Simulation summary

hybrid DFT (HSE06) gives NaLiTe (Pnma) a computed least direct gap of 3.23 eV. DFT (r2SCAN) gives trigonal Si(SeO<sub>3</sub>)<sub>2</sub> (P-3) a volume of 13 Å³/atom. DFT (r2SCAN) predicts that NiVO2 (P21/m) has a bulk modulus of 164 GPa. r²SCAN+rVV10 predicts that cubic PtHgSb (F-43m) has a magnetic moment of 0.0 μB/atom. r²SCAN+rVV10 gives trigonal NaPd<sub>2</sub>Se<sub>3</sub> (P-3m1) a magnetic moment of 0.0 μB/atom. DFT (r2SCAN) gives rhombohedral WFe<sub>7</sub>Al<sub>12</sub>Si<sub>10</sub> (R3) a magnetic moment of 0.2 μB/atom. vdW-DF-cx gives rhombohedral Pt<sub>3</sub>Se<sub>4</sub> (R-3m) a formation energy of -0.3 eV/atom. DD-r²SCANH gives trigonal LiP (lithium monophosphide) (P3<sub>2</sub>21) an excess of the least direct gap over the band gap by DD-r2SCANH of 0.58 eV. DFT (r2SCAN) predicts that Fe6Si2B (P-62m) has a bulk modulus of 208 GPa. r²SCAN+U gives Ni2(AsO4)F (Pnnm) a density of 4.47 g/cm³. Meep, on r²SCAN gives trigonal Sr<sub>3</sub>La<sub>3</sub>Bi<sub>2</sub>Se<sub>4</sub> (P-3m1) a wire-grid extinction ratio at 248 nm of 35.1 dB and a wire-grid transmittance at 248 nm of 44 %. hybrid DFT (HSE06) gives GaSbTe (Pnma) a computed least direct gap of 0.93 eV.